DFT results

Calculations on the S_O defect in monoclinic gallium oxide (charge +4, on the O site with 3 Ga at 1.84 to 1.94 Å, atom: S with 2 O at 1.58 to 1.59 Å and 2 Ga at 2.39 to 2.40 Å, part of the defect) with HSE06 ΔSCF on r2SCAN geometries (remark: such values missed their lab check, which had only other elements; metastable, as the same atoms form a lower defect) yield a core-level S 2p binding-energy shift (relative to S on O's site at charge 0) of 6.34 eV. With PBEsol ΔSCF on HSE06+D3(BJ) geometries, we obtain for an S atom (bonded to 3 Mo at 2.36 to 2.37 Å; 3.2 Å from the defect's centre; 1.4 Å into the monolayer MoS2 from the other interface) at an S vacancy (charge -2; spin moment 2 μB; 1.6 Å into the monolayer MoS2 from the interface) in a stack of amorphous Al2O3 on monolayer MoS2 (remark: atoms' shifts narrowly missed their lab check; one small model of the interface; the mean of any spin-split line) a core-level S 2p binding-energy shift (relative to the mean line inside the monolayer MoS2 without the defect) of -0.94 eV. With PBEsol ΔSCF on r2SCAN geometries, we obtain for the V_Mo–Re_Mo pair in 2H-molybdenum disulfide (No. 194) (2H polytype, at the measured lattice, charge -1, atom: S with 1 S at 2.04 Å, 1 Re at 2.39 Å and 1 Mo at 2.41 Å, 1.7 Å from the defect) (remark: such values missed their lab check, which had only other elements) a core-level S 2p binding-energy shift (relative to the perfect crystal) of 0.96 eV.